DFT results

We ran r²SCAN on zinc at the Σ13 (431)[-111] symmetric tilt boundary of face-centered cubic Cu (replacing Cu at the most open boundary site, coverage of one solute atom per 0.98 nm²) (remark: this method missed its lab check) and found that its impurity segregation energy with respect to the substitutional position in bulk Cu (negative = attractive) is -0.19 eV.

When Zr at the coincidence interface of Cu(111) with Ta-terminated rock-salt TaN(111) (substituting on the most compressed Cu site, one solute atom per 0.72 nm², matched at 13:9 surface cells, rotated by 13.9°, TaN strained by -2.3% and -2.3%) is calculated with r²SCAN (remark: not checked against measurements; an idealized interface, with no sites tried inside the TaN; the partner has distorted), the impurity segregation energy with respect to the substitutional position in bulk Cu (negative = attractive) is 0.14 eV.

We ran r2SCAN+rVV10 on Hf impurity at the coincidence-matched Cu(111)/bilayer-graphene heterointerface (substituting for Cu 0.7 Å from the interface plane, one solute atom per 0.66 nm², matched at 12:13 surface cells, rotated by 16.1°, graphene strained by -1.5% and -1.5%) (remark: not checked against measurements; an idealized interface, with no sites tried inside the graphene) and found that its impurity segregation energy with respect to the substitutional position in bulk Cu (negative = attractive) is -0.67 eV.

When Ta at the Cu(111)/α-quartz SiO2(0001) coincidence interface with O-terminated SiO2 (one solute per 0.66 nm² of interface, lattice-matched at 4:1 surface cells with a 0° twist, mismatch strain of 2.8% and 2.8% taken up by SiO2) is calculated with r²SCAN (remark: not checked against measurements; an idealized interface, with no sites tried inside the SiO2; may depend strongly on the coverage), the lowest segregation energy, referenced to a substitutional site in bulk Cu (negative values favour segregation) is -2.93 eV.

We ran RPBE on Bi at the coincidence interface of Cu(001) with TiN(001) (one solute atom per 0.83 nm², matched at 13:9 surface cells, rotated by 33.7°, TiN strained by 1.5% and 1.5%) (remark: not checked against measurements; an idealized interface, with no sites tried inside the TiN) and found that its lowest segregation energy, referenced to a substitutional site in bulk Cu (negative values favour segregation) is -1.26 eV.

When Bi at the coincidence-site interface formed by Cu(111) and wurtzite-type AlN(000-1) with N termination (one solute per 0.72 nm² of interface, lattice-matched at 13:9 surface cells with a 13.9° twist, mismatch strain of -2.2% and -2.2% taken up by AlN) is calculated with PBEsol (remark: not checked against measurements; an idealized interface, with no sites tried inside the AlN; the cell's two interfaces act on each other across the thin layer; may depend strongly on the coverage), the lowest segregation energy, referenced to a substitutional site in bulk Cu (negative values favour segregation) is -1.95 eV.

We ran r²SCAN on bromine at the coincidence-lattice interface of copper (111) with the (0001) face of β-phase Si3N4 (one solute per 0.50 nm² of interface, lattice-matched at 9:1 surface cells with a 0° twist, mismatch strain of -0.3% and -0.3% taken up by Si3N4) (remark: not checked against measurements; an idealized interface, with no sites tried inside the Si3N4) and found that its lowest segregation energy, referenced to a substitutional site in bulk Cu (negative values favour segregation) is -1.48 eV.

We ran r²SCAN on Na-doped Cu(111)/bcc Ta(110) coincidence interface (solute on the most compressed Cu site, 1 solute per 0.78 nm², 14:10 surface-cell match, 10.2° rotation, Ta strained 3.1% and -2.7%) (remark: not checked against measurements; an idealized interface, with no sites tried inside the Ta) and found that its impurity segregation energy with respect to the substitutional position in bulk Cu (negative = attractive) is 0.10 eV.